First-principles data

With HSE06 ΔSCF on r2SCAN+rVV10 geometries, we obtain for a surface Ga atom (bonded to 3 N, and to Mo of the adsorbate; level with the adsorbate-free surface's top heavy atom) beside intact adsorbed Mo(CO)6 on bare GaN(10-10) (coverage 1.01 per nm²) (remark: its lab check passed, but had no case like this; its calibration, in a metal, may not carry over) a binding energy Eb of the gallium 2p3/2 level with respect to the vacuum level of the surface without adsorbates (calibrated to one measured line) of 1122.57 eV.
With PBEsol ΔSCF on r2SCAN+rVV10 geometries, we obtain for a surface Ga atom (bonded to 3 As, and to S of the adsorbate; 0.6 Å below the adsorbate-free surface's top heavy atom) beside intact adsorbed EtSH on bare, unpassivated (110) In0.5Ga0.5As (coverage 0.69 per nm²) (remark: its lab check passed, but had no case like this; the alloy is an ordered stand-in; its calibration, in a metal, may not carry over) a binding energy Eb of the gallium 2p3/2 level with respect to the vacuum level of the surface without adsorbates (calibrated to one measured line) of 1121.69 eV.
With HSE06 ΔSCF on r2SCAN+rVV10 geometries, we obtain for a Ga atom (bonded to 3 C, and to O of the surface) of intact adsorbed GaEt3 on clean monoclinic HfO2(001) surface (coverage 0.95 per nm²) (remark: its lab check passed, but had no case like this; the surface is metastable, as it has a lower form; its calibration, in a metal, may not carry over) a binding energy Eb of the gallium 2p3/2 level with respect to the vacuum level of the surface without adsorbates (calibrated to one measured line) of 1121.90 eV.
With r2SCAN ΔSCF on r2SCAN+rVV10 geometries, we obtain for a Ga atom (in C2H6Ga; bonded to 2 C, and to 4 Ta of the surface) of the adsorbed product of the step GaMe3 → GaMe2* + Me* on bare Ta(110) surface (coverage 0.81 per nm²) (remark: its lab check passed, but had no case like this; its calibration, in a metal, may not carry over; the product may have lower forms) a binding energy of the Ga 2p3/2 photoemission line (zero at the Fermi level, calibrated using one measured line) of 1116.14 eV.
With r2SCAN ΔSCF on r2SCAN+rVV10 geometries, we obtain for a Ga atom (in CH5GaN; bonded to N and C, and to 2 O of the surface) of the adsorbed product of the step O-GaMe2* + NH3 → O-GaMe(NH2)* + CH4 (earlier: GaMe3 binds at O-H and loses Me as CH4) on OH-terminated α-cristobalite SiO2(101) bearing 4.9 single Si–OH groups per square nanometer (coverage 0.61 per nm²) (remark: its lab check passed, but had no case like this; its calibration, in a metal, may not carry over; the product may have lower forms) a binding energy Eb of the gallium 2p3/2 level with respect to the vacuum level of the surface without adsorbates (calibrated to one measured line) of 1123.68 eV.
With HSE06 ΔSCF on r2SCAN+rVV10 geometries, we obtain for a surface Ga atom (bonded to 3 O, and to O of the adsorbate; 1.5 Å below the adsorbate-free surface's top heavy atom) beside the adsorbed product of the step O-SnBr3* + H2O → O-SnBr2(OH)* + HBr (earlier: SnBr4 binds at O-H and loses Br as HBr) on amorphous InGaZnO4 bearing 6.9 OH groups per square nanometer (coverage 0.86 per nm²) (remark: its lab check passed, but had no case like this; one small patch, and a learned potential made the glass; the surface is metastable, as it has a lower form; its calibration, in a metal, may not carry over; the product may have lower forms) a binding energy Eb of the gallium 2p3/2 level with respect to the vacuum level of the surface without adsorbates (calibrated to one measured line) of 1122.66 eV.
With r2SCAN ΔSCF on r2SCAN+rVV10 geometries, we obtain for a surface Ga atom (bonded to 3 O, and to F of the adsorbate; 0.1 Å above the adsorbate-free surface's top heavy atom) beside reacted MoF6 (split into F4Mo (on Ga and O) and 2 × F (on Ga)) on bare β-Ga2O3 (010) surface (coverage 0.73 per nm²) (remark: its lab check passed, but had no case like this; the surface is metastable, as it has a lower form; its calibration, in a metal, may not carry over; other products may be lower) a binding energy Eb of the gallium 2p3/2 level with respect to the vacuum level of the surface without adsorbates (calibrated to one measured line) of 1122.62 eV.